Computed values

acetone adsorbed on Si(100)-(2×1), with one Cl on each dimer atom, coverage 0.85 per nm², reacted: its O on 1 Si, 1 of its C on 1 Si, inserted into a surface bond, and in the surface 1 Si-Si bond opened by RPBE-D3//r²SCAN+rVV10 (remark: not checked against measurements; other products may be lower) -> energy change on reactive adsorption of the gas-phase molecule (negative if exothermic) 0.08 eV
HNEt2 adsorbed on α-cristobalite SiO2(101) with 4.9 single silanols per nm², coverage 0.61 per nm², reacted: C4H12N (with H from the surface, unbound) by HSE06-D3//r²SCAN+rVV10 (remark: the same calculation in r2SCAN+rVV10 missed its lab check; other products may be lower) -> energy change on reactive adsorption of the gas-phase molecule (negative if exothermic) -1.01 eV
InMe3 adsorbed on Mo(110), with half a layer of O in threefold hollows (2×1), coverage 0.89 per nm², reacted: split into InCH3 (on Mo) and 2 × CH3 (on Mo), 2 In-C bonds opened by r²SCAN+rVV10 (remark: not checked against measurements; other products may be lower) -> energy change on reactive adsorption of the gas-phase molecule (negative if exothermic) -2.27 eV
PH3 adsorption complex on clean Ir(111), coverage 0.98 per nm², reacted: split into PH2 (on Ir) and H (on Ir), 1 P-H bond opened by vdW-DF2 (remark: the same calculation in r2SCAN+rVV10 missed its lab check; other products may be lower) -> energy change on reactive adsorption of the gas-phase molecule (negative if exothermic) -1.43 eV
Ta(NMe2)5 adsorbed on amorphous Al2O3 with 7.2 OH per nm², coverage 0.45 per nm², reacted: TaC10H31N5 (with H from the surface, on O) by r²SCAN+rVV10 (remark: not checked against measurements; one small patch, and a learned potential made the glass; the surface is metastable, as it has a lower form; other products may be lower) -> energy change on reactive adsorption of the gas-phase molecule (negative if exothermic) -1.97 eV
SiMe2(NMe2)2 adsorbed on bare monoclinic HfO2(-111), coverage 0.76 per nm², reacted: split into SiC4H12N (on Hf and O) and C2H6N (on Hf), 1 Si-N bond opened by rev-vdW-DF2//r²SCAN+rVV10 (remark: not checked against measurements; other products may be lower) -> energy change on reactive adsorption of the gas-phase molecule (negative if exothermic) -2.27 eV
acetylacetone (enol) adsorbed on bare β-Si3N4(0001), coverage 0.67 per nm², reacted: split into C5H7O2 (on N and Si) and H (on N), 1 O-H bond opened by rev-vdW-DF2//r²SCAN+rVV10 (remark: not checked against measurements; the surface is metastable, as it has a lower form; other products may be lower) -> energy change on reactive adsorption of the gas-phase molecule (negative if exothermic) -6.82 eV
ZnEt2 adsorbed on Ru(0001), with a quarter layer of O in hcp hollows (2×2), coverage 0.57 per nm², reacted: split into ZnC2H5 (on Ru) and C2H5 (on Ru), 1 Zn-C bond opened by rev-vdW-DF2 (remark: not checked against measurements; other products may be lower) -> energy change on reactive adsorption of the gas-phase molecule (negative if exothermic) -1.85 eV